[a mean-field microkinetic model on r2SCAN+rVV10//rev-vdW-DF2 (worse than guessing on published processes)] thermal ALD of HfSi on Si-terminated HfSi(210) (axes b < c < a) from HfCl4, then SiH3Cl, doses: 10 Pa for 2 s then 100 Pa for 10 s, with 5 s purges (remark: this model missed its lab check; some by-products' volatility is assumed; no growth of HfSi; that may be false, as this functional puts deposition too far uphill): net Hf GPC at 100 °C = 0.00 atoms/nm², net Si GPC at 100 °C = 0.00 atoms/nm², net Hf GPC at 200 °C = 0.00 atoms/nm², net Si GPC at 200 °C = 0.00 atoms/nm², net Hf GPC at 300 °C = 0.00 atoms/nm², net Si GPC at 300 °C = 0.00 atoms/nm²